Relaxed structures from a DFT study of interstitial C near the interface of nitrided SiO2 on the polar faces of 4H-SiC

They can include metastable forms and reference structures, such as a clean host or a free molecule. Learned potentials proposed many of the starting structures, and made any amorphous part.

A periodic cell (C167H6N26O124Si244, charge -2), relaxed in HSE06:
567
Lattice="10.6704 11.089 0 -11.524 11.089 0 -0.4669 -0.38 26.8402" pbc="T T T"
Si -1.208 9.495 0.206
C 0.148 8.005 0.441
C 7.55 11.794 0.565
C 3.264 7.314 0.707
C -3.578 11.792 0.672
C -9.504 13.166 0.736
C 1.596 13.159 0.741
C 2.851 18.387 0.717
C -0.237 19.032 0.694
C -0.979 2.947 0.816
C -4.774 6.538 0.784
N -2.788 8.815 0.822
C -1.42 14.031 0.821
C -5.215 17.626 0.77
C 1.184 5.102 0.881
N 8.356 8.796 0.916
N -5.725 9.58 0.916
N 5.387 9.58 0.9
N -0.558 11.031 0.891
N 10.531 10.979 0.924
C 0.768 16.154 0.891
N -1.881 5.852 1.001
N -8.667 10.26 0.975
N 2.43 10.282 0.957
N -6.54 12.479 0.97
N 4.568 12.482 0.952
N -4.45 14.707 1.01
N 6.653 14.712 0.99
N -7.353 15.39 1.006
N 3.753 15.388 1.006
N -2.297 16.925 1.039
Si -6.085 7.872 1.32
Si 4.998 7.872 1.323
Si 1.924 8.59 1.289
Si -4.01 10.019 1.302
Si 7.084 10.015 1.282
Si -1.811 12.224 1.339
Si 9.292 12.233 1.332
Si 1.55 19.646 1.348
Si -1.492 20.381 1.311
Si 0.75 3.366 1.438
Si -2.336 4.168 1.435
Si 2.918 5.542 1.448
Si -0.211 6.346 1.422
Si -3.054 7.14 1.411
Si -6.973 10.77 1.399
Si 4.112 10.776 1.386
Si -9.959 11.426 1.386
Si 1.107 11.422 1.389
Si -4.855 12.992 1.396
Si 6.239 13.008 1.368
Si -7.776 13.692 1.395
Si 3.314 13.691 1.388
Si 0.313 14.421 1.438
Si -2.763 15.224 1.447
Si 2.5 16.614 1.449
Si -3.498 18.173 1.427
Si -5.7 15.876 1.458
Si 5.402 15.887 1.46
Si -0.607 17.341 1.489
C -6.119 7.784 3.231
C 4.978 7.789 3.227
C 1.967 8.513 3.208
C -3.982 10.027 3.222
C 7.115 10.04 3.207
C -1.847 12.229 3.247
C 9.244 12.235 3.231
C 1.551 19.594 3.247
C -1.411 20.336 3.225
C 0.732 3.352 3.304
C -2.277 4.108 3.304
C 2.865 5.581 3.314
C -0.14 6.327 3.293
C -3.128 7.082 3.29
C -6.972 10.746 3.284
C 4.125 10.747 3.27
C -9.96 11.482 3.272
C 1.133 11.478 3.274
C -4.834 12.961 3.286
C 6.273 12.958 3.258
C -7.826 13.696 3.288
C 3.274 13.692 3.283
C 0.304 14.43 3.312
C -2.707 15.184 3.32
C -5.685 15.932 3.325
C 5.418 15.93 3.324
C 2.44 16.662 3.317
C -0.562 17.384 3.34
C -3.562 18.157 3.301
C -0.985 9.253 3.366
Si 0.287 1.624 3.894
Si 2.439 3.848 3.924
Si -0.56 4.601 3.906
Si -3.547 5.359 3.922
Si 4.565 6.077 3.919
Si 1.563 6.815 3.896
Si -1.411 7.602 3.911
Si -4.403 8.311 3.883
Si 6.682 8.309 3.877
Si -7.399 9.016 3.882
Si 3.675 9.017 3.862
Si 0.664 9.736 3.876
Si -2.237 10.463 3.85
Si 8.825 10.498 3.856
Si -5.252 11.233 3.899
Si 5.833 11.242 3.889
Si -8.248 11.972 3.911
Si 2.834 11.967 3.903
Si -0.145 12.694 3.903
Si -3.123 13.44 3.906
Si 7.97 13.462 3.894
Si -6.109 14.19 3.921
Si 4.987 14.192 3.91
Si 2.009 14.925 3.925
Si -0.991 15.652 3.934
Si -3.98 16.424 3.934
Si 4.143 17.164 3.921
Si 1.149 17.884 3.922
Si -1.849 18.635 3.917
Si 0.283 20.838 3.884
C 0.29 1.618 5.786
C 2.436 3.846 5.808
C -0.556 4.583 5.795
C -3.552 5.335 5.808
C 4.569 6.074 5.806
C 1.572 6.806 5.798
C -1.427 7.524 5.82
C -4.412 8.29 5.794
C 6.686 8.292 5.784
C -7.399 9.012 5.791
C 3.699 9.013 5.776
C 0.741 9.752 5.799
C -2.288 10.502 5.786
C 8.827 10.489 5.763
C -5.262 11.235 5.803
C 5.84 11.237 5.791
C -8.246 11.973 5.805
C 2.855 11.975 5.8
C -0.136 12.703 5.8
C -3.123 13.451 5.803
C 7.976 13.451 5.788
C -6.104 14.195 5.809
C 4.996 14.192 5.8
C 2.009 14.932 5.811
C -0.986 15.665 5.817
C -3.977 16.423 5.817
C 4.142 17.161 5.809
C 1.15 17.889 5.813
C -1.847 18.635 5.805
C 0.29 20.834 5.784
Si 0.724 3.35 6.403
Si -2.271 4.099 6.397
Si 2.86 5.579 6.411
Si -0.143 6.317 6.41
Si -3.123 7.057 6.426
Si -6.109 7.793 6.426
Si 4.981 7.795 6.416
Si 1.995 8.528 6.424
Si -0.989 9.267 6.381
Si -3.973 10.011 6.418
Si 7.119 10.008 6.407
Si -6.965 10.738 6.42
Si 4.128 10.737 6.409
Si -9.953 11.469 6.401
Si 1.147 11.462 6.406
Si -1.848 12.201 6.404
Si 9.254 12.209 6.392
Si -4.826 12.956 6.423
Si 6.272 12.959 6.415
Si -7.807 13.701 6.417
Si 3.291 13.697 6.413
Si 0.298 14.427 6.415
Si -2.701 15.179 6.413
Si -5.683 15.923 6.427
Si 5.418 15.923 6.421
Si 2.44 16.659 6.42
Si -0.565 17.399 6.415
Si -3.555 18.147 6.422
Si 1.572 19.61 6.429
Si -1.416 20.355 6.414
C -1.414 1.111 8.274
C 0.73 3.344 8.29
C -2.275 4.097 8.275
C -5.255 4.829 8.314
C 2.873 5.569 8.294
C -0.135 6.313 8.292
C -3.126 7.051 8.324
C -6.113 7.785 8.321
C 4.987 7.784 8.312
C -9.099 8.518 8.33
C 2.003 8.515 8.328
C -0.983 9.268 8.303
C -3.98 10 8.318
C 7.122 10.001 8.304
C -6.965 10.733 8.321
C 4.134 10.733 8.312
C -9.947 11.459 8.284
C 1.153 11.464 8.291
C -1.84 12.203 8.289
C -4.824 12.958 8.317
C 6.274 12.959 8.307
C -7.797 13.699 8.297
C 3.301 13.7 8.295
C 0.304 14.434 8.302
C -2.703 15.185 8.289
C -5.681 15.918 8.318
C 2.445 16.659 8.302
C -0.566 17.405 8.295
C -3.548 18.141 8.318
C -1.411 20.356 8.31
Si -1.01 2.846 8.857
Si -3.97 3.601 8.929
Si 1.159 5.104 8.884
Si -1.834 5.813 8.926
Si -4.83 6.555 8.946
Si 6.267 6.553 8.943
Si 0.284 8.031 8.943
Si -2.686 8.781 8.937
Si 8.407 8.778 8.938
Si 5.414 9.501 8.941
Si -11.646 10.99 8.932
Si -0.549 10.987 8.932
Si -3.541 11.723 8.938
Si 7.554 11.725 8.928
Si -6.531 12.461 8.942
Si 4.565 12.461 8.934
Si -9.495 13.174 8.883
Si 1.603 13.173 8.889
Si -1.436 13.932 8.871
Si -4.398 14.687 8.939
Si -7.385 15.422 8.945
Si 3.713 15.423 8.947
Si 0.732 16.191 8.892
Si -2.261 16.899 8.935
Si -7.814 7.285 8.96
Si 3.283 7.285 8.952
Si -5.681 9.501 8.952
Si -8.673 10.242 8.957
Si 2.423 10.241 8.95
Si -0.14 19.116 8.953
C -1.015 2.839 10.708
C 1.166 5.11 10.746
C -9.48 13.158 10.745
C -1.441 13.929 10.722
C -3.961 3.603 10.826
C -1.828 5.804 10.829
C -4.826 6.55 10.843
C -2.683 8.785 10.836
C 5.412 9.486 10.844
C -11.635 10.995 10.839
C -0.536 10.997 10.843
C -3.537 11.727 10.839
C 7.56 11.727 10.826
C -6.533 12.458 10.839
C 4.564 12.46 10.831
C 1.619 13.162 10.752
C -4.387 14.69 10.836
C 0.737 16.203 10.756
C -2.253 16.893 10.84
C -5.248 17.636 10.84
C -3.111 19.872 10.833
C -7.82 7.275 10.869
C 3.281 7.27 10.859
C 0.277 8.022 10.856
C -5.686 9.487 10.855
C -8.676 10.233 10.871
C 2.423 10.233 10.864
C -7.376 15.419 10.855
C 3.718 15.423 10.858
C -0.149 19.11 10.864
Si 0.73 3.338 11.133
Si 0.304 14.428 11.143
Si -1.39 1.149 11.428
Si -2.233 4.068 11.429
Si -3.107 7.054 11.428
Si 7.118 10.003 11.445
Si -1.816 12.236 11.438
Si -4.824 12.965 11.444
Si 6.272 12.967 11.431
Si -2.659 15.155 11.441
Si -3.534 18.14 11.434
Si -5.233 4.827 11.473
Si 2.846 5.541 11.48
Si -0.123 6.279 11.474
Si -6.113 7.756 11.496
Si 4.986 7.751 11.486
Si -9.114 8.499 11.489
Si 1.985 8.496 11.473
Si -0.979 9.286 11.473
Si -3.977 10.004 11.456
Si -6.958 10.729 11.466
Si 4.138 10.73 11.453
Si -9.936 11.488 11.501
Si 1.163 11.487 11.499
Si -7.821 13.691 11.458
Si 3.277 13.694 11.458
Si -5.659 15.913 11.478
Si 2.416 16.635 11.492
Si -0.548 17.369 11.492
Si -1.407 20.373 11.473
C 0.733 3.328 12.857
C 0.309 14.42 12.868
C -1.369 1.173 13.326
C -2.194 4.051 13.349
C -3.095 7.063 13.294
C -3.984 10.012 13.344
C 7.112 10.011 13.331
C 4.14 10.714 13.344
C -1.795 12.263 13.341
C -4.839 12.974 13.315
C 6.259 12.977 13.301
C -3.523 18.15 13.3
C -5.189 4.835 13.388
C 2.829 5.497 13.414
C -0.13 6.25 13.422
C -6.128 7.724 13.42
C 4.973 7.717 13.407
C -9.129 8.487 13.377
C 1.974 8.48 13.356
C -0.979 9.318 13.386
C -6.958 10.714 13.359
C -7.837 13.701 13.368
C 3.264 13.705 13.368
C -2.619 15.139 13.361
C -5.616 15.92 13.396
C 2.398 16.594 13.432
C -0.553 17.343 13.45
C -1.41 20.402 13.384
C -9.932 11.508 13.492
C 1.17 11.507 13.493
Si 0.358 1.842 13.882
Si -2.689 2.359 13.916
Si 2.21 3.735 13.872
Si -0.373 4.383 13.882
Si -3.43 5.336 13.912
Si -1.413 7.585 13.943
Si -7.414 8.985 13.934
Si 3.69 8.98 13.909
Si 8.806 10.555 13.932
Si 5.833 11.252 13.931
Si -0.065 12.93 13.89
Si -3.116 13.446 13.934
Si 1.786 14.827 13.882
Si -0.798 15.472 13.897
Si -3.856 16.423 13.924
Si -4.394 8.266 13.966
Si 6.7 8.266 13.96
Si -2.291 10.557 13.952
Si -5.263 11.252 13.952
Si -8.188 11.979 14.006
Si 2.914 11.981 14.001
Si -6.103 14.215 13.989
Si 4.998 14.22 13.98
Si -1.846 18.674 13.96
Si -6.543 5.962 14.053
Si 4.552 5.957 14.055
Si 1.566 6.724 14.05
Si -10.38 9.745 14.069
Si 0.732 9.738 14.059
Si 1.143 17.826 14.091
C 0.735 3.301 15.169
C 0.312 14.389 15.181
H -4.375 8.256 15.447
H 6.712 8.268 15.441
O -3.135 5.463 15.524
O 3.507 8.925 15.531
O -3.553 16.551 15.535
O -2.701 2.185 15.556
O -7.614 8.944 15.558
O -2.548 10.744 15.586
O 8.562 10.734 15.567
O -7.88 12.059 15.63
O 3.232 12.064 15.623
O -3.135 13.28 15.574
O 4.548 5.66 15.698
N -1.57 7.777 15.656
N -5.216 11.502 15.696
N 5.887 11.499 15.673
N -6.154 14.187 15.748
N 4.964 14.196 15.741
O 4.127 16.759 15.692
N -2.016 18.87 15.675
N 1.635 6.762 15.819
N 0.778 9.399 15.8
N 0.307 20.52 15.816
N 1.214 17.895 15.874
Si -3.597 11.846 16.213
Si 7.506 11.836 16.177
H 0.719 3.273 16.257
Si 2.16 8.388 16.253
Si -8.967 8.452 16.303
Si -6.463 12.552 16.293
Si 4.652 12.558 16.277
H 0.297 14.36 16.268
Si -2.09 6.321 16.41
Si -2.524 17.412 16.437
O -0.729 5.43 16.66
Si -0.576 8.759 16.681
Si -6.503 15.57 16.737
Si 4.609 15.585 16.727
O -1.15 16.538 16.698
Si -1.041 19.866 16.702
Si 0.625 6.229 17.14
Si 0.193 17.351 17.187
O -4.947 5.185 17.689
O -2.837 6.766 17.74
O 0.054 7.652 17.698
O -5.365 16.23 17.692
O -0.392 18.774 17.728
O 2.652 8.27 17.766
O -8.526 8.488 17.834
O -1.226 9.71 17.8
O 7.508 11.928 17.756
O -3.596 11.959 17.796
O 3.535 15.015 17.842
O -3.283 17.844 17.766
O -1.74 20.782 17.84
O -6.597 12.598 17.907
O 4.53 12.605 17.894
O -7.566 15.006 17.869
Si -4.182 6.344 18.514
O 1.165 5.61 18.559
O 0.747 16.739 18.606
Si -4.601 17.357 18.553
O -5.081 7.674 18.697
Si 3.592 13.653 18.733
O 0.39 0.605 18.81
O 5.989 7.575 18.773
O 2.112 13.028 18.841
Si -7.462 13.666 18.795
O -0.173 11.78 18.888
O -8.935 13.061 19.047
O 2.03 10.348 19.115
Si -1.045 10.443 19.226
Si -1.452 21.56 19.224
Si 2.482 8.803 19.263
O -5.081 10.348 19.312
O 6.122 10.254 19.297
Si -3.86 11.427 19.298
Si 7.236 11.435 19.259
Si -8.588 8.83 19.399
O -8.94 10.405 19.513
Si 1.342 11.775 19.47
Si -9.738 11.809 19.629
Si 5.552 8.791 19.748
O -2.525 10.671 19.74
Si -5.507 8.832 19.757
O 8.651 10.904 19.784
O -3.614 5.764 19.899
O 3.952 8.814 19.922
O -4.008 16.728 19.909
Si 0.72 6.327 19.987
O 1.463 7.793 20.032
O -7.098 8.692 19.994
Si 0.28 17.423 20.046
O -0.913 6.144 20.135
O 6.958 12.767 20.12
O -1.35 17.208 20.145
O 1.031 18.887 20.096
O -3.968 12.734 20.23
O 4.154 13.829 20.226
O -6.786 13.866 20.238
O -0.284 9.792 20.533
O -0.771 20.897 20.575
Si -2.268 5.45 20.739
O -2.166 3.818 20.82
Si -2.672 16.487 20.798
O -2.507 14.876 21.018
O -4.757 8.49 21.126
O 1.253 11.838 21.088
O 6.155 8.424 21.188
O -10.133 11.972 21.202
Si -3.188 2.654 21.313
O 1.294 5.611 21.322
O 0.792 16.716 21.414
Si -3.5 13.659 21.499
Si 4.69 13.666 21.742
Si 0.349 10.661 21.782
Si -6.305 13.652 21.773
Si -10.878 10.672 21.859
O 6.114 14.432 21.856
O -4.882 14.395 21.963
O 7.619 10.361 22.132
O -2.55 6.02 22.208
O -6.021 12.115 22.182
O 5.005 12.134 22.181
O -2.957 17.198 22.21
O -3.197 10.256 22.27
O -2.467 1.781 22.474
Si -4.345 9.176 22.527
Si 6.604 9.177 22.526
O -0.812 11.29 22.638
O -2.863 12.768 22.679
O -0.58 0.006 22.795
O -9.803 9.93 22.813
O 1.325 9.862 22.802
O -7.464 14.162 22.761
O 3.58 14.195 22.767
Si 1.327 5.709 22.932
Si 8.53 11.37 22.995
Si 0.865 16.822 23.025
O -5.655 9.798 23.221
Si -2.325 11.28 23.22
O 5.353 9.812 23.308
O 7.343 8.123 23.446
O 1.909 4.319 23.468
Si -3.367 6.492 23.5
O 2.273 6.897 23.465
O -3.814 8.01 23.457
O 1.432 15.42 23.549
Si -3.78 17.663 23.498
O 1.881 17.985 23.475
O -0.121 5.942 23.586
Si -6.129 11.288 23.581
Si 4.857 11.316 23.572
O -4.676 5.568 23.728
O -5.101 16.755 23.694
O -0.528 17.126 23.769
O -7.708 11.253 23.881
O 3.305 11.272 23.913
Si 3.239 3.619 24.026
Si 2.775 14.711 24.061
Si 2.034 10.332 24.188
Si -8.994 10.35 24.167
O -6.512 7.258 24.626
O 4.566 7.284 24.563
O 8.147 11.058 24.553
O 4.225 4.648 24.781
Si 5.292 5.855 24.821
O -2.411 6.441 24.782
Si -8.095 7.495 24.795
Si 2.981 7.493 24.78
O -5.305 11.883 24.834
O 5.703 11.968 24.807
O 3.774 15.727 24.818
O -2.871 17.625 24.807
Si -5.8 5.819 24.851
O -8.506 9.029 24.93
Si -0.918 5.944 24.993
O 2.551 9.021 24.959
C -2.469 10.846 24.99
O -9.942 11.212 25.142
O 1.079 11.214 25.133
O -8.867 13.615 25.065
O 2.252 13.58 25.082
Si -1.411 17.081 25.131
O -0.045 2.086 25.234
O -0.427 13.33 25.23
O -3.284 13.391 25.347
O -2.804 2.321 25.351
O -1.078 4.392 25.438
O -2.011 9.555 25.49
Si 7.168 11.931 25.527
O -1.619 15.52 25.504
Si -3.815 11.804 25.62
Si 1.451 1.637 25.7
Si 0.999 12.735 25.703
Si -1.345 2.858 25.835
Si -1.827 13.926 25.823
O -0.115 6.979 25.969
O 2.642 6.67 26.138
O 2.14 17.795 26.149
O -0.729 18.193 26.148
O -5.007 5.894 26.243
O -5.452 17.028 26.223
H 0.787 4.708 26.634
H 0.335 15.768 26.642
